Simulation summary

Formula	System	Method	Remark	Quadrupole coupling C_Q of ²H [MHz]	Field-gradient asymmetry η
amorphous InGaZnO4 (cooled at 3 K/ps)	H atom (neighbours Ga at 1.65 Å (which has 3 O), Zn at 1.70 Å (3 O); nearest O at 2.52 and 2.75 Å) at an O vacancy holding two H (charge +2; as one H on metal and a hydroxyl; the missing O was bonded to 1 In, 1 Ga and 2 Zn; nearest metals Ga at 1.9 Å, Zn at 2.1 Å, Zn at 2.5 Å, In at 2.6 Å and Ga at 3.5 Å)	HSE06 on r²SCAN geometries	such values missed their lab check, which had only other elements; a learned potential made the glass; includes a lasting rearrangement of the glass	0.082	0.27